Calculated properties

Formula & Symmetry & System & Theory & Remark & Result \\
\hline
isolated neutral Sr–Xe diatomic system & - & lowest electronic state found, relative to the separate atoms & scalar-relativistic MP2 & not checked against measurements & potential energy of interaction with the atoms 1.5 Å apart 53.16 eV; potential energy of interaction with the atoms 1.6 Å apart 38.66 eV; potential energy of interaction with the atoms 1.8 Å apart 20.77 eV; potential energy of interaction with the atoms 2 Å apart 11.26 eV; potential energy of interaction with the atoms 2.2 Å apart 6.121 eV; potential energy of interaction with the atoms 2.4 Å apart 3.346 eV \\
Al$_6$Re & No. 63 & vacant Al site (Va$_\text{Al}$) & r²SCAN + transition-state theory with r²SCAN vibrations & this method missed its lab check on diffusion in compounds & log10 D$_d$ ∥ a (defect diffusivity in cm²/s, T = 300 °C) -9.3 \\
bare TiN (100) substrate & - & Cl atom (bonded to Si, and to Ti of the surface; one of 2 alike) of intact adsorbed SiH2Cl2, coverage 0.86 per nm² & r²SCAN ΔSCF on r²SCAN+rVV10 geometries & its lab check passed, but had no case like this; at best metastable, as a reacted form is lower & Cl 2p3/2 core-electron binding energy (CEBE) from E$_F$ on a scale anchored to one measured line 199.94 eV \\
aqueous [WO(OH)2(H2O)3]⁺ & - & distorted octahedral, doublet & ωB97M-V/SMD//B3LYP-D4 with no outer waters & - & intrinsic atomic orbital partial charge on tungsten 1.92 e; average H2O ligand charge (IAO) 0.20 e; mean IAO charge of the hydroxo ligands -0.43 e; IAO atomic charge of the oxido ligand -0.66 e; IAO charge on the most positive H 0.454 e; N$_α$ − N$_β$ on W 0.97 \\
scission of surface-bound Si(CH$_3$)(OH) into surface-bound CH$_3$ and SiOH on Ru(0001) & - & - & harmonic transition-state theory on RPBE//rev-vdW-DF2 & - & base-10 logarithm of the forward reaction rate constant in s⁻¹ at 200 °C 8.1; base-10 logarithm of the forward reaction rate constant in s⁻¹ at 300 °C 9.0; base-10 logarithm of the forward reaction rate constant in s⁻¹ at 400 °C 9.6; log10 of the reverse rate coefficient in s⁻¹ per surface site at 300 °C, for unit coverages of the reacting species 6.7 \\
amorphous InGaZnO4 of low density (4.75 g/cm³) & - & O atom (bonded to 1 Ga and 2 Zn; 3.27 Å from the defect) at an O vacancy holding one H (charge -1; as H on metal; the missing O was bonded to 1 In and 3 Zn; nearest metals Zn at 1.7 Å, In at 2.0 Å, Zn at 2.3 Å, Zn at 3.1 Å and Zn at 3.2 Å) & r2SCAN meta-GGA & not checked against measurements; a learned potential made the glass; it may ionize in a larger cell; metals trap two of the electrons, and in HSE06 such forms are almost never as stable as charge +1; without the cell's charged background, about 0.2 eV higher per unit of positive charge; with the core hole its sign may differ & O 1s XPS binding energy shift (initial-state approximation) referenced to the mean of all O sites in the defect-free film 0.05 eV; change in the atom's initial-state O 1s binding energy on introducing the defect 0.18 eV \\
reaction AlH3(N(CH3)3)* → AlH2(N(CH3)3)* + H* on Al-terminated θ-CuAl2(001) precovered with 15.7 Al per nm² & - & 1.46 nm² cell & harmonic transition-state theory on optB88-vdW//rev-vdW-DF2 & the same calculation in rev-vdW-DF2 missed its lab check on clean surfaces' barriers; may be too fast, as any rise to the separated fragments isn't counted & base-10 logarithm of the forward reaction rate constant in s⁻¹ at 200 °C 10.9; base-10 logarithm of the forward reaction rate constant in s⁻¹ at 300 °C 11.2; base-10 logarithm of the forward reaction rate constant in s⁻¹ at 400 °C 11.5; log10 of the reactive sticking coefficient at 300 °C 0.0 \\
vanadium on W's site beside a vacancy of S in free-standing monolayer 2H-WS2 & - & - & dielectric-dependent range-separated hybrid r²SCAN & - & ground-state charge for electron chemical potential at midgap -1 e; q$_{max}$ (stable charge states) 1 e; lowest accessible stable charge state q -1 e \\
[MoO$_3$F$_2$(H$_2$O)]²⁻ anion in water & - & octahedral, singlet & B3LYP-D4/C-PCM with 12 explicit outer waters & - & average first-shell Mo–F distance 2.103 angstrom; average Mo=O bond length 1.749 angstrom; average molybdenum–water bond length 2.336 angstrom; hydrogen-bond number N$_{HB}$ (donor: solute, acceptor: outer waters) 2; number of solute–outer water hydrogen bonds with the solute as acceptor 9 \\
AlN & P63mc & Fe on Al's site at the threading screw (c-type) dislocation, Burgers vector [0001], line along [0001], lowest core structure found, one defect per 10.0 Å of line & r2SCAN meta-GGA & not checked against measurements & (0/-1) transition level above the bulk valence band maximum for the defect at the dislocation core 2.49 eV; ε(+1/0) − E$_{VBM}$ in the bulk 0.34 eV; ε(0/-1) − E$_{VBM}$ in the bulk 3.10 eV \\
Si & No. 227 & in biaxial tension in (110), equal strains in the plane, free along its normal & r2SCAN meta-GGA & - & volume strain ε$_V$ at 0.8% in-plane biaxial strain 1.2 %; volume strain ε$_V$ at 2% in-plane biaxial strain 3.1 %; volume strain ε$_V$ at 4% in-plane biaxial strain 6.5 %; volume strain ε$_V$ at 6% in-plane biaxial strain 10.1 %; volume strain ε$_V$ at 8% in-plane biaxial strain 13.8 %; volume strain ε$_V$ at 10% in-plane biaxial strain 17.7 % \\
sandwich of non-crystalline HfO$_2$ between TiN(001) slabs (oxygen content raised by 5.2 atoms per nm²) & - & O atom (bonded to 1 Ti at 1.83 Å and 2 Hf at 2.07 to 2.10 Å; 2.8 Å from the defect's centre; 1.8 Å into the amorphous HfO2 from the electrode's outer plane) at interstitial O (1.8 Å into the amorphous HfO2 from the electrode's outer plane) in a stack & r2SCAN meta-GGA & one small model of the interface; the stack has a lower, rebuilt form; includes a wider rearrangement of the stack; atoms move off their sites & topological (Bader) charge of O in the ground state -1.24 e; on-site electron population difference, core-hole state minus ground state, in bands within ~1 eV of E$_F$ -0.01 \\